Computed values

a-InGaZnO4 obtained at a quenching rate of 270 K ps⁻¹, O atom (bonded to 1 In and 2 Ga at 1.86 to 2.22 Å), melt-quench model no. 7, without defects
functional: LAK on r2SCAN geometries
remark: such values missed their lab check; a learned potential made the glass
quadrupole coupling C_Q of ¹⁷O: 5.29 MHz